r²SCAN run on amorphous Ga2O3, Ga atom (bonded to 5 O; to 4 O without the defect; 3.85 Å from the defect) at interstitial H (charge -1; as a hydroxyl; nearest metals Ga at 2.2 Å, Ga at 2.7 Å, Ga at 3.0 Å, Ga at 3.2 Å and Ga at 3.3 Å) (remark: not checked against measurements; a learned potential made the glass; metals trap two of the electrons, and in HSE06 such forms are almost never as stable as charge +1; includes a lasting rearrangement of the glass; without the cell's charged background, about 0.2 eV higher per unit of positive charge; with the core hole its sign may differ) finished: initial-state Ga 1s binding-energy shift (relative to its element's mean in the defect-free film) = -0.01 eV, initial-state Ga 1s binding-energy shift (relative to the same atom without the defect) = -0.04 eV
r²SCAN run on amorphous In-Ga-Zn-O (In:Ga:Zn = 1:3:6), Ga atom (bonded to 4 O; 3.72 Å from the defect) at an O vacancy holding two H (charge 0; as two H on metals; the missing O was bonded to 1 In, 1 Ga and 1 Zn; nearest metals Ga at 2.2 Å, Zn at 2.2 Å, In at 2.3 Å, Zn at 3.3 Å and Zn at 3.5 Å) (remark: not checked against measurements; a learned potential made the glass; with the core hole its sign may differ) finished: initial-state Ga 1s binding-energy shift (relative to its element's mean in the defect-free film) = 0.47 eV, initial-state Ga 1s binding-energy shift (relative to the same atom without the defect) = -0.04 eV
r²SCAN run on low-density amorphous InGaZnO₄ (4.75 g/cm³), Ga atom (bonded to 4 O; 3.20 Å from the defect) at an O vacancy (charge +2; the missing O was bonded to 1 In, 1 Ga and 1 Zn; nearest metals Zn at 1.9 Å, In at 2.2 Å, Ga at 2.5 Å, Ga at 3.2 Å and Ga at 3.3 Å) (remark: not checked against measurements; a learned potential made the glass; without the cell's charged background, about 0.2 eV higher per unit of positive charge; with the core hole its sign may differ) finished: initial-state Ga 1s binding-energy shift (relative to its element's mean in the defect-free film) = 0.59 eV, initial-state Ga 1s binding-energy shift (relative to the same atom without the defect) = 0.69 eV
r²SCAN run on amorphous Ga-Zn mixed oxide with a molar Ga-to-Zn ratio of 2:1, Ga atom (bonded to 5 O; 2.71 Å from the defect) at interstitial H (charge +1; as a hydroxyl; nearest metals Ga at 2.4 Å, Zn at 2.5 Å, Ga at 2.7 Å, Ga at 2.8 Å and Zn at 2.8 Å) (remark: not checked against measurements; a learned potential made the glass; without the cell's charged background, about 0.2 eV higher per unit of positive charge; with the core hole its sign may differ) finished: initial-state Ga 1s binding-energy shift (relative to its element's mean in the defect-free film) = 0.23 eV, initial-state Ga 1s binding-energy shift (relative to the same atom without the defect) = 0.28 eV
r²SCAN run on amorphous In-Ga-Zn-O (In:Ga:Zn = 1:1:4), Ga atom (bonded to 5 O; 3.61 Å from the defect) at interstitial H (charge -1; as H on metal; nearest metals Zn at 1.7 Å, In at 1.8 Å, Zn at 2.6 Å, Ga at 3.2 Å and Zn at 3.2 Å) (remark: not checked against measurements; a learned potential made the glass; usually not the lowest form at this charge; without the cell's charged background, about 0.2 eV higher per unit of positive charge; with the core hole its sign may differ) finished: initial-state Ga 1s binding-energy shift (relative to its element's mean in the defect-free film) = -0.12 eV, initial-state Ga 1s binding-energy shift (relative to the same atom without the defect) = -0.02 eV
r²SCAN run on amorphous In-Ga-Zn-O (In:Ga:Zn = 4:2:3), Ga atom (bonded to 4 O; 3.12 Å from the defect) at interstitial H (charge -1; as a hydroxyl; nearest metals Zn at 2.6 Å, In at 2.6 Å, In at 2.7 Å, Ga at 2.8 Å and Ga at 3.1 Å) (remark: not checked against measurements; a learned potential made the glass; it may ionize in a larger cell; metals trap two of the electrons, and in HSE06 such forms are almost never as stable as charge +1; without the cell's charged background, about 0.2 eV higher per unit of positive charge; with the core hole its sign may differ) finished: initial-state Ga 1s binding-energy shift (relative to its element's mean in the defect-free film) = -0.14 eV, initial-state Ga 1s binding-energy shift (relative to the same atom without the defect) = 0.10 eV
r²SCAN run on amorphous In-Ga-Zn-O (In:Ga:Zn = 1:4:1), Ga atom (bonded to 4 O; to 5 O without the defect; 2.40 Å from the defect) at an O vacancy (charge 0; the missing O was bonded to 3 Ga; nearest metals Ga at 1.6 Å, Ga at 1.7 Å, Ga at 2.4 Å, Ga at 2.8 Å and Ga at 3.2 Å) (remark: not checked against measurements; a learned potential made the glass; with the core hole its sign may differ) finished: initial-state Ga 1s binding-energy shift (relative to its element's mean in the defect-free film) = 0.17 eV, initial-state Ga 1s binding-energy shift (relative to the same atom without the defect) = 0.13 eV
r²SCAN run on amorphous In-Ga oxide (In:Ga = 1:1), Ga atom (bonded to 5 O; 3.93 Å from the defect) at interstitial H (charge +1; as a hydroxyl; nearest metals Ga at 2.4 Å, In at 2.6 Å, Ga at 2.9 Å, In at 3.0 Å and In at 3.2 Å) (remark: not checked against measurements; a learned potential made the glass; without the cell's charged background, about 0.2 eV higher per unit of positive charge; with the core hole its sign may differ) finished: initial-state Ga 1s binding-energy shift (relative to its element's mean in the defect-free film) = -0.27 eV, initial-state Ga 1s binding-energy shift (relative to the same atom without the defect) = 0.05 eV
r²SCAN run on amorphous In-Ga mixed oxide with a molar In-to-Ga ratio of 1:5, Ga atom (bonded to 4 O; 2.68 Å from the defect) at interstitial H (charge +1; as a hydroxyl; nearest metals Ga at 2.3 Å, Ga at 2.6 Å, Ga at 2.6 Å, Ga at 2.7 Å and Ga at 2.9 Å) (remark: not checked against measurements; a learned potential made the glass; without the cell's charged background, about 0.2 eV higher per unit of positive charge; with the core hole its sign may differ) finished: initial-state Ga 1s binding-energy shift (relative to its element's mean in the defect-free film) = 0.06 eV, initial-state Ga 1s binding-energy shift (relative to the same atom without the defect) = 0.13 eV
r²SCAN run on amorphous In-Ga-Zn-O (In:Ga:Zn = 4:1:1), Ga atom (bonded to 5 O; 3.87 Å from the defect) at an O vacancy (charge +2; the missing O was bonded to 3 In and 1 Zn; nearest metals In at 2.3 Å, In at 2.4 Å, In at 2.4 Å, Zn at 2.7 Å and Ga at 3.6 Å) (remark: not checked against measurements; a learned potential made the glass; includes a lasting rearrangement of the glass; without the cell's charged background, about 0.2 eV higher per unit of positive charge; with the core hole its sign may differ) finished: initial-state Ga 1s binding-energy shift (relative to its element's mean in the defect-free film) = 0.17 eV, initial-state Ga 1s binding-energy shift (relative to the same atom without the defect) = 0.04 eV
r²SCAN run on amorphous In-Ga-Zn-O (In:Ga:Zn = 3:1:1), Ga atom (bonded to 4 O; 3.45 Å from the defect) at an O vacancy (charge +2; the missing O was bonded to 2 In and 2 Zn; nearest metals Zn at 2.2 Å, In at 2.4 Å, In at 2.5 Å, Zn at 2.7 Å and Ga at 3.4 Å) (remark: not checked against measurements; a learned potential made the glass; without the cell's charged background, about 0.2 eV higher per unit of positive charge; with the core hole its sign may differ) finished: initial-state Ga 1s binding-energy shift (relative to its element's mean in the defect-free film) = 0.27 eV, initial-state Ga 1s binding-energy shift (relative to the same atom without the defect) = 0.18 eV
r²SCAN run on amorphous Ga-Zn mixed oxide with a molar Ga-to-Zn ratio of 1:1, Ga atom (bonded to 4 O; 3.78 Å from the defect) at an O vacancy holding one H (charge +1; as H on metal; the missing O was bonded to 1 Ga and 3 Zn; nearest metals Zn at 1.7 Å, Zn at 1.8 Å, Zn at 2.6 Å, Ga at 3.2 Å and Ga at 3.2 Å) (remark: not checked against measurements; a learned potential made the glass; includes a lasting rearrangement of the glass; without the cell's charged background, about 0.2 eV higher per unit of positive charge; with the core hole its sign may differ) finished: initial-state Ga 1s binding-energy shift (relative to its element's mean in the defect-free film) = 0.42 eV, initial-state Ga 1s binding-energy shift (relative to the same atom without the defect) = 0.17 eV
r²SCAN run on amorphous In-Ga-Zn-O (In:Ga:Zn = 2:1:3), Ga atom (bonded to 5 O; 3.98 Å from the defect) at an O vacancy (charge 0; the missing O was bonded to 2 In and 2 Zn; nearest metals Zn at 1.6 Å, In at 1.7 Å, In at 2.4 Å, Zn at 2.4 Å and Zn at 3.7 Å) (remark: not checked against measurements; a learned potential made the glass; with the core hole its sign may differ) finished: initial-state Ga 1s binding-energy shift (relative to its element's mean in the defect-free film) = -0.08 eV, initial-state Ga 1s binding-energy shift (relative to the same atom without the defect) = -0.12 eV
r²SCAN run on amorphous In-Ga-Zn oxide (In:Ga:Zn = 3:1:2), Ga atom (bonded to 5 O; to 4 O without the defect; 3.25 Å from the defect) at an O vacancy holding one H (charge -1; as H on metal; the missing O was bonded to 2 In and 2 Zn; nearest metals In at 1.3 Å, In at 1.7 Å, In at 2.8 Å, Zn at 3.8 Å and Ga at 3.8 Å) (remark: not checked against measurements; a learned potential made the glass; metals trap two of the electrons, and in HSE06 such forms are almost never as stable as charge +1; without the cell's charged background, about 0.2 eV higher per unit of positive charge; with the core hole its sign may differ) finished: initial-state Ga 1s binding-energy shift (relative to its element's mean in the defect-free film) = -0.03 eV, initial-state Ga 1s binding-energy shift (relative to the same atom without the defect) = -0.24 eV
r²SCAN run on amorphous In-Ga-Zn-O (In:Ga:Zn = 1:2:1), Ga atom (with a share of the trapped electrons; neighbours O at 1.89, 1.91 and 2.00 Å; nearest metal In at 2.76 Å; 1.65 Å from the defect) at an O vacancy (charge 0; the missing O was bonded to 1 In, 2 Ga and 1 Zn; nearest metals Ga at 1.6 Å, In at 1.7 Å, Ga at 2.5 Å, Zn at 2.6 Å and In at 3.8 Å) (remark: not checked against measurements; a learned potential made the glass; with the core hole its sign may differ) finished: initial-state Ga 1s binding-energy shift (relative to its element's mean in the defect-free film) = -0.20 eV, initial-state Ga 1s binding-energy shift (relative to the same atom without the defect) = 0.07 eV
r²SCAN run on amorphous In-Ga-Zn oxide (In:Ga:Zn = 2:1:1), Ga atom (bonded to 4 O; 3.86 Å from the defect) at interstitial H (charge -1; as H on metal; nearest metals In at 1.8 Å, Zn at 2.0 Å, In at 2.8 Å, In at 2.9 Å and Ga at 2.9 Å) (remark: not checked against measurements; a learned potential made the glass; usually not the lowest form at this charge; without the cell's charged background, about 0.2 eV higher per unit of positive charge; with the core hole its sign may differ) finished: initial-state Ga 1s binding-energy shift (relative to its element's mean in the defect-free film) = 0.22 eV, initial-state Ga 1s binding-energy shift (relative to the same atom without the defect) = -0.14 eV
r²SCAN run on amorphous In-Ga-Zn-O (In:Ga:Zn = 1:3:2), Ga atom (bonded to 4 O; 2.80 Å from the defect) at interstitial H (charge -1; as a hydroxyl; nearest metals Ga at 2.3 Å, Zn at 2.5 Å, Ga at 2.8 Å, Zn at 2.8 Å and Ga at 2.9 Å) (remark: not checked against measurements; a learned potential made the glass; metals trap two of the electrons, and in HSE06 such forms are almost never as stable as charge +1; without the cell's charged background, about 0.2 eV higher per unit of positive charge; with the core hole its sign may differ) finished: initial-state Ga 1s binding-energy shift (relative to its element's mean in the defect-free film) = -0.18 eV, initial-state Ga 1s binding-energy shift (relative to the same atom without the defect) = 0.21 eV
r²SCAN run on amorphous In-Ga-Zn-O (In:Ga:Zn = 3:2:1), Ga atom (bonded to 4 O; 3.26 Å from the defect) at an O vacancy holding two H (charge 0; as two H on metals; the missing O was bonded to 2 In and 1 Zn; nearest metals In at 2.0 Å, Zn at 2.3 Å, In at 2.4 Å, Ga at 2.8 Å and Ga at 3.4 Å) (remark: not checked against measurements; a learned potential made the glass; with the core hole its sign may differ) finished: initial-state Ga 1s binding-energy shift (relative to its element's mean in the defect-free film) = 0.34 eV, initial-state Ga 1s binding-energy shift (relative to the same atom without the defect) = 0.17 eV
r²SCAN run on amorphous In-Ga mixed oxide with a molar In-to-Ga ratio of 2:1, Ga atom (bonded to 5 O; 3.05 Å from the defect) at interstitial H (charge -1; as a hydroxyl; nearest metals In at 2.4 Å, In at 2.6 Å, In at 2.7 Å, In at 2.8 Å and Ga at 3.1 Å) (remark: not checked against measurements; a learned potential made the glass; metals trap two of the electrons, and in HSE06 such forms are almost never as stable as charge +1; without the cell's charged background, about 0.2 eV higher per unit of positive charge; with the core hole its sign may differ) finished: initial-state Ga 1s binding-energy shift (relative to its element's mean in the defect-free film) = -0.10 eV, initial-state Ga 1s binding-energy shift (relative to the same atom without the defect) = 0.24 eV
r²SCAN run on amorphous In-Ga-Zn-O (In:Ga:Zn = 2:2:1), Ga atom (neighbours O at 1.82, 1.84, 1.85 and 1.86 Å; nearest metal Zn at 2.75 Å), non-defective cell, melt-quench realization 6 (remark: not checked against measurements; a learned potential made the glass) finished: initial-state Ga 1s binding-energy shift (relative to its element's mean in the defect-free film) = 0.24 eV